Formula, Space group, System, Functional, Remark, Result
HfGe2, Cmcm, "(010) surface, 14.7 Å film", PBE, -, density of states within about 0.2 eV of the Fermi energy 0.336 states/eV per atom
AsFe2O6Sb, R3m, "neutral interstitial H, 30-atom cell", PBE, -, greatest distance moved by any host atom 0.277 angstrom
Nb2PdS6, C2/m, "two-dimensional crystal, 1 layer", PBE+D3(BJ), -, ΔH_f -0.8 eV/atom
Si3GeSn2, P3m1, "neutral Si interstitial, 24-atom cell, from the pure elements", PBEsol, doubtful: it includes the strain energy of another functional's geometry, formation energy 2.3 eV